Crystal, Space group, System, Functional, Remark, Result
ordered W0.5Mo0.5SeTe, P-3m1, "vanadium incorporated on the tungsten sublattice, 1 in every 6 substituted", r2SCAN+rVV10, -, ΔE_sub -0.54 eV
ScAuIn, P63/mmc, "(11-20) surface, 9.5 Å film", r2SCAN meta-GGA, -, "near-Fermi-level density of states (DOS, window half-width ≈ 0.2 eV) 0.697 states/eV per atom"
Hf4MnFe3, P4/mmm, -, r2SCAN meta-GGA, -, lowest zone-center optical phonon frequency (negative if imaginary) 58.66 1/cm
(100)-oriented KSnH surface, Ama2, film thickness 7.0 Å, sX-LDA, -, ionization potential (IP) 2.87 eV
(10-10)-oriented Pb6STe5 surface, P-3m1, film thickness 11.7 Å, DFT-LDA, -, CBM depth below vacuum 4.21 eV
Co3PtPd2, P3m1, -, HSE06 hybrid DFT, "doubtful: the cells may be in different spin or electronic states, so their differences needn't come from the stated change", "near-Fermi-level density of states (DOS, window half-width ≈ 0.4 eV) 0.466 states/eV per atom; spin polarisation near the Fermi level -48.19 %; largest single-site spin moment (m_max) 2.387 μ_B"
TaTe2, -, "Bi substituting for Ta in a sheet, 1 in 12", PET-OMat-S (machine-learned potential), -, ΔE_sub 1.28 eV
TiV2, -, "(10-10)-oriented slab, around 13 Å in thickness", DFT (PBEsol), -, work function 4.11 eV